Calculated properties

GGA-PBEsol gives the (100) surface of BaRh2GaAs (I4mm) (4.2 Å film) a surface energy per unit area of 1.3 J m⁻².
r²SCAN predicts that hexagonal UAu₂ (101̄0) (P6/mmm) (12.4 Å film) (remark: not the ground state; doubtful: it includes the strain energy of another functional's geometry) has a surface energy per unit area of 1.3 J m⁻².
HISS gives tetragonal La₂Ni₂Ag (101) (P4/mbm) (11.8 Å film) (remark: doubtful: it includes the strain energy of another functional's geometry) a surface energy per unit area of 1.1 J m⁻².
r²SCAN gives orthorhombic KAuO₂ (100) (Cmcm) (10.8 Å film) a surface energy per unit area of 0.2 J m⁻².
vdW-DF-cx gives cubic Co₂ZnSi (110) (Fm3̄m) (7.9 Å film) a surface energy per unit area of 2.3 J m⁻².
r²SCAN predicts that orthorhombic W₄Mo₄Cr (010) (Fmmm) (9.3 Å film) has a surface energy per unit area of 3.4 J m⁻².
HSE12 gives rhombohedral Cd₃HgS₂Se₂ (112̄0) (R3m) (4.2 Å film) (remark: doubtful: it includes the strain energy of another functional's geometry) a surface energy per unit area of 0.2 J m⁻².
HSE predicts that tetragonal BaMgBiF (100) (P4/nmm) (9.3 Å film) has a surface energy per unit area of 0.6 J m⁻².
GGA-PBEsol predicts that tetragonal In₄AlP₃Sb₂ (100) (I4̄m2) (4.3 Å film) has a surface energy per unit area of 0.5 J m⁻².
r²SCAN gives the (110) surface of chalcopyrite AgInSe2 (I-42d) (4.3 Å film) a surface energy per unit area of 0.3 J m⁻².
HSE predicts that monoclinic PtSn₂ (010) (P2₁/c) (13.1 Å film) (remark: doubtful: it includes the strain energy of another functional's geometry) has a surface energy per unit area of 0.8 J m⁻².
HSEsol+SOC gives the (11-20) surface of BiGaTeO6 (P312) (5.2 Å film) (remark: doubtful: it includes the strain energy of another functional's geometry) a surface energy per unit area of 1.1 J m⁻².
GGA-PBEsol gives monoclinic PtGeSb (010) (P2₁/c) (6.4 Å film) a surface energy per unit area of 1.1 J m⁻².
HISS predicts that trigonal CsRbZn₂P₂ (112̄0) (P3̄m1) (10.2 Å film) (remark: doubtful: it includes the strain energy of another functional's geometry) has a surface energy per unit area of 0.4 J m⁻².
SevenNet-0 (machine-learned potential) predicts that monoclinic TlHfS₂F (010) (P2₁/m) (12.7 Å film) has a surface energy per unit area of 0.4 J m⁻².
GGA-PBEsol gives the (110) surface of Mg2SeTe (P4/mmm) (11.4 Å film) a surface energy per unit area of 0.2 J m⁻².
HSE predicts that trigonal BaCo₂F₆ (112̄0) (P3̄1m) (10.6 Å film) has a surface energy per unit area of 0.5 J m⁻².
optB88-vdW predicts that tetragonal Ir₃Rh₅ (110) (P4/mmm) (9.5 Å film) (remark: doubtful: it includes the strain energy of another functional's geometry) has a surface energy per unit area of 2.9 J m⁻².
PET-OMat-S (machine-learned potential) gives monoclinic Nb₄Pt (100) (C2/m) (13.2 Å film) a surface energy per unit area of 2.7 J m⁻².
r²SCAN+rVV10 predicts that tetragonal Mo₄Cr (110) (I4/m) (14.6 Å film) has a surface energy per unit area of 3.7 J m⁻².
PET-OMat-S (machine-learned potential) predicts that rhombohedral CoCu₂Al (112̄0) (R3m) (3.9 Å film) has a surface energy per unit area of 1.6 J m⁻².
PBEsol+D3(BJ) gives tetragonal SrAg₂GaGe (100) (I4mm) (6.7 Å film) (remark: doubtful: it includes the strain energy of another functional's geometry) a surface energy per unit area of 1.4 J m⁻².
mBEEF predicts that tetragonal KTlCl₄ (001) (I4₁/a) (7.5 Å film) (remark: doubtful: it includes the strain energy of another functional's geometry) has a surface energy per unit area of 0.1 J m⁻².
EAM (force field) gives tetragonal Fe₄Pd₄Ni (110) (I4/mmm) (11.4 Å film) a surface energy per unit area of 1.7 J m⁻².